RPBE//r²SCAN+rVV10 run on NH2-functionalized reconstructed α-cristobalite SiO2(101) after adsorbing 2.5 HF per square nanometre, 1.63 nm² cell (remark: the surface is metastable, as it has a lower form) finished: vacuum level shift relative to the unmodified surface, referenced to the electrostatic potential deep in the slab = 0.85 eV
harmonic transition-state theory on rev-vdW-DF2 run on reaction Ru(PhEt)(chd)* + O* → Ru(cyclo[C(CHCH3)CHCHCHCHCH])(chd)* + OH* on Ru(0001), PhEt: ethylbenzene, chd: 1,3-cyclohexadiene (remark: this method missed its lab check on barriers; an adsorbate's ring lies on the surface, and has nearly left its metal) finished: log10 of the backward rate constant in site⁻¹ s⁻¹ at 300 °C and unit coverages = -15.2
PBEsol ΔSCF on r²SCAN+rVV10 geometries run on clean (110)-oriented GaAs surface, Si atom (bonded to N and 3 C; one of 2 alike) of intact adsorbed SiMe3(NHSiMe3), coverage 0.74 per nm² (remark: its lab check passed, but had no case like this) finished: BE(Si 2p3/2) relative to E_vac of the surface prior to adsorption (single-line experimental calibration) = 106.11 eV
HSE06 run on HZO (HfZrO4) (No. 7), Sr_Hf-C_O associate, an ordered alloy, in its lowest form at each charge (remark: not checked against measurements) finished: relaxation volume in charge state 0 = 18.0 Å^3, biaxial strain coefficient of the formation energy, (001) plane, tensile strain positive, charge state q = 0 = -381 meV/%, strain coefficient of the formation energy for uniaxial stress along [100], tension positive, charge state q = 0 = -33 meV/%
a collision-limit estimate on PBE0-D3(BJ) run on gas-phase reaction TiCl3(SMe) → TiCl3 + SMe (remark: not checked against measurements) finished: upper limit of log10 k∞ (k∞ in s⁻¹) at 400 °C = -1.8
r²SCAN+rVV10 run on bare W(100) following fluorine adsorption, 10.0 × 10¹⁴ cm⁻² F added, removal of one surface atom as WF(g), 0.80 nm² cell (remark: not checked against measurements; an upper bound; r2SCAN+rVV10's magnetism here may be an artefact) finished: minimum removal energy over the sites sampled, any ligands coming from the surface = 8.62 eV
r²SCAN molecular dynamics run on adsorbate-free buckled-dimer Si(100)-p(2×2) surface, one impact of a neutral 50 eV Ne atom, incident along the normal, on a line that passes 1.79 Å from Si at the top and 0.84 Å from Si 1.4 Å below the top, slab at 0 K, depths below the host's highest atom, negative above it (remark: one trajectory, not a mean) finished: projectile depth d(t = 0.6 fs) = -2.77 Å, projectile depth d(t = 3.6 fs) = -2.12 Å, projectile depth d(t = 6.6 fs) = -1.47 Å, projectile depth d(t = 9.6 fs) = -0.82 Å, projectile depth d(t = 12.6 fs) = -0.17 Å, projectile depth d(t = 15.8 fs) = 0.47 Å
r²SCAN run on indium gallium oxide (amorphous, 2 In per 1 Ga), O atom (bonded to 2 In and 1 Ga; 2.72 Å from the defect) at an O vacancy (charge +2; the missing O was bonded to 2 In and 2 Ga; nearest metals In at 1.8 Å, Ga at 2.1 Å, In at 2.2 Å, Ga at 2.6 Å and Ga at 3.4 Å) (remark: not checked against measurements; a learned potential made the glass; includes a lasting rearrangement of the glass; without the cell's charged background, about 0.2 eV higher per unit of positive charge; with the core hole its sign may differ) finished: O 1s binding energy shift in the initial-state approximation, relative to the O mean in the pristine film = -0.67 eV, change in the atom's initial-state O 1s binding energy on introducing the defect = -0.56 eV
r²SCAN ΔSCF run on indium gallium oxide (amorphous, 1 In per 5 Ga), O atom (of a hydroxyl; neighbours Ga at 2.03 Å (which has 3 O), Ga at 2.05 Å (5 O), Ga at 2.18 Å (5 O); H at 0.987 Å; 0.99 Å from the defect) at interstitial H (charge -1; as a hydroxyl; nearest metals Ga at 2.5 Å, Ga at 2.5 Å, Ga at 2.6 Å, Ga at 2.6 Å and Ga at 3.0 Å) (remark: a learned potential made the glass; metals trap two of the electrons, and in HSE06 such forms are almost never as stable as charge +1; without the cell's charged background, about 0.2 eV higher per unit of positive charge) finished: O 1s BE shift vs. mean O BE of the defect-free film = 1.35 eV
B3LYP-D4/C-PCM run on transition state in the aqueous cleavage of the Hf-O bond of Hf(OH)3-OY(OH)2(H2O) (a cluster model of doped or mixed HfO2) by OH⁻, 3 further explicit waters, etchant at 1 mol/L, hydrolysis; at this point: Hf-O breaks finished: absolute value of the imaginary frequency = 74 cm⁻¹
LC-ωPBE-D3(BJ)/SMD//B3LYP-D4 run on aqueous cleavage of the Si-N bond of Si(OSi(OH)3)(OH)2-NHSiH3 (a cluster model of nitride with silica on it) by H3PO4 with H3O⁺, 3 further explicit waters, etchant at 1 mol/L, its parts already together, associative path (remark: this method missed its lab check; the change with temperature is unreliable; ωB97M-V's Si-N barriers are far below those from measured etch rates) finished: decadic logarithm of the Eyring–Polanyi rate per bond in s⁻¹ at 80 °C with the pre-formed etchant complex at 1 mol dm⁻³ = 6.8, decadic logarithm of the Eyring–Polanyi rate per bond in s⁻¹ at 160 °C with the pre-formed etchant complex at 1 mol dm⁻³ = 5.5
r²SCAN on HSE06 geometries run on alpha-Al2O3 (R-3c), Hf on Al's site next to a vacancy of O, charge 0, spin 1/2, about C1 symmetry, nucleus: Hf with 5 O at 2.02 to 2.34 Å, part of the defect and with the most spin finished: net spin within the atom's Voronoi cell = 0.521 electrons